Compound; Functional; Result
tantalum diboride (10-11)/NdRhO3(100); r²SCAN+rVV10; "d_min (film–substrate) 1.42 angstrom; dipole-induced potential shift at the interface 0.14 eV"
NbGa3(112)/Ca3BN3(110); r²SCAN+rVV10; "d_min (film–substrate) 1.93 angstrom; dipole-induced potential shift at the interface 2.33 eV"
Pnma PtSi(100) on Pmc21 ScAlN2(100) [wurtzite (11-20)]; r²SCAN+rVV10; "d_min (film–substrate) 1.74 angstrom; dipole-induced potential shift at the interface 3.22 eV"
arsenic telluride (001)/rhombohedral lanthanum aluminate (01-12); r²SCAN+rVV10; d_min (film–substrate) 1.77 angstrom